r2SCAN+rVV10 gives the reaction SiH4(g) + Cl* → H* + SiH3Cl(g) (exchange with a surface group; the two bonds swap partners) at a surface Ge atom on Ge(111) surface with Cl termination (1.25 nm² supercell) a H-Ge distance at the transition state (a bond that the reaction forms) of 1.74 Å, a Si-Cl distance at the transition state (a bond that the reaction forms) of 2.36 Å, a H-Si distance at the transition state (a bond that the reaction breaks) of 1.79 Å, a Ge-Cl distance at the transition state (a bond that the reaction breaks) of 2.48 Å and a lower bound on the transition state's imaginary frequency of 420 cm-1.